Q: What does HSE06 on r²SCAN geometries give for an O atom (bonded to 1 In, 1 Ga and 1 Zn at 1.84 to 2.16 Å) in amorphous InGaZnO4 (cooled at 3 K/ps) (defect-free, quenched sample 6) (remark: such values missed their lab check; a learned potential made the glass)?
A: The C_Q (e²qQ/h) of ¹⁷O is 5.60 MHz.

Task: estimate the HSE06 on r²SCAN geometries result for an O atom (bonded to 2 Ga and 1 Zn; to 2 Ga and 2 Zn without the defect; 3.32 Å from the defect) at interstitial H (charge -1; as H on metal; nearest metals Zn at 1.7 Å, Zn at 1.7 Å, Ga at 3.1 Å, Ga at 3.2 Å and Ga at 3.4 Å) in Ga-Zn-O in the amorphous phase (Ga:Zn at. ratio 1:1) (remark: such values missed their lab check; a learned potential made the glass; usually not the lowest form at this charge).
Answer: C_Q (e²qQ/h) of ¹⁷O 3.64 MHz

Task: estimate the r²SCAN result for an O atom (bonded to 1 In and 3 Zn at 1.90 to 2.11 Å) in amorphous phase of In-Ga-Zn-O with 2:1:3 cation stoichiometry (defect-free, quenched sample 6) (remark: such values missed their lab check; a learned potential made the glass).
Answer: C_Q (e²qQ/h) of ¹⁷O -2.97 MHz and asymmetry parameter η of the electric field gradient tensor 0.43

Task: estimate the LAK on r²SCAN geometries result for an O atom (bonded to 2 In and 1 Ga; 3.22 Å from the defect) at interstitial H (charge -1; as H on metal; nearest metals In at 1.8 Å, In at 2.2 Å, Ga at 3.0 Å, Zn at 3.6 Å and In at 3.7 Å) in amorphous phase of In-Ga-Zn-O with 3:2:1 cation stoichiometry (remark: such values missed their lab check; a learned potential made the glass; usually not the lowest form at this charge; includes a lasting rearrangement of the glass).
Answer: C_Q (e²qQ/h) of ¹⁷O 4.82 MHz